Simulation summary

compound, space group, case, theory, remark, result
CoHf₃, "P4/mmm, no. 123", -, PBEsol, -, theoretical density 13.63 g cm⁻³; ⟨d_NN⟩ 2.795 angstrom; unit cell dimension a 3.161 angstrom; unit-cell edge length c 7.245 angstrom; mean distance d_avg of the 12 nearest atoms from the Hf site 3.011 angstrom
V₃NbTi₂N₆, "R3, no. 146", -, MS-PBEl, doubtful: it includes the strain energy of another functional's geometry, formation energy from the elements -1.08 eV/atom
Nb₄B₂SnSb, "P6̄m2, no. 187", -, r2SCAN, -, phonon contribution to the basal-plane electrical resistivity at 300 K 22.89 μΩ-cm; 300 K lattice-scattering resistivity along c 27.12 μΩ-cm; electron-phonon coupling constant λ 0.253; electron MFP at 300 K 10.83 nm
PtPdBa₂H₈, "C2/m, no. 12", -, PBEsol, -, lowest zone-centre optic mode frequency (negative when imaginary) 50.50 cm-1
AgAcOTe, "P4/nmm, no. 129", -, MS2, -, formation energy from the elements -2.00 eV/atom
Ca₃NP, "P6₃/mmc, no. 194", -, PBEsol, without LO-TO splitting, highest phonon wavenumber at q = 0 (without LO–TO splitting) 640 cm-1
full-Heusler AlCo₂Mn, -, -1.2% biaxial strain in the (111) plane, r2SCAN, -, density of electronic states g(E) within roughly 0.2 eV on either side of the Fermi level 0.524 states/eV per atom; mean Fermi speed 1.899 10⁵ m/s; spin polarisation in the vicinity of the Fermi level 40.73 %; maximum site-projected spin moment 2.874 μ_B; strain energy 4.901 meV per atom; average in-plane stress (σ_xx + σ_yy)/2 (tensile > 0) -5.980 GPa
AuIr₃, "Cmmm, no. 65", on the lattice of Pt3Au, r2SCAN+SOC, doubtful, mean Fermi speed 2.976 10⁵ m/s
CrB-type niobium monoboride, -, +0.8% biaxial strain in the (001) plane, r2SCAN, -, lowest zone-centre optic mode frequency (negative when imaginary) 215.5 cm-1
GaNiTa, "F4̄3m, no. 216", -2% biaxial strain in the (001) plane, PET-OMat-S (machine-learned potential), -, lowest zone-centre optic mode frequency (negative when imaginary) 189.4 cm-1
In₂SrI₄, "C2/m, no. 12", -, PET-OMat-S+D3(BJ) (machine-learned potential), -, average volume per atom 41.2 A^3/atom
BiTa₂K₃O₉, "P3̄m1, no. 164", "+2.25% biaxial strain in the (0001) plane, other dimensions held", MACE-MPA-0 (machine-learned potential), -, lowest zone-centre optic mode frequency (negative when imaginary) 73.45 cm-1
Sn₂ZrHfO₈, "Immm, no. 71", -, EV93, -, hole effective mass (harmonic mean over directions) 1.841 m_e
scheelite-type barium tungstate, "I4₁/a, no. 88", -1% biaxial strain in the (001) plane, PET-MAD-S 1.6 (machine-learned potential), -, strain energy 1.139 meV per atom; average in-plane stress (σ_xx + σ_yy)/2 (tensile > 0) -1.098 GPa
HfMgN₂, "R3̄m, no. 166", -0.5% uniaxial strain along [0001], HSE06, -, theoretical band gap E_g 1.86 eV
Cd₂MgSe₃, "P3̄m1, no. 164", on the lattice of MgCd2S3, HSE06, -, theoretical minimum direct band gap 1.883 eV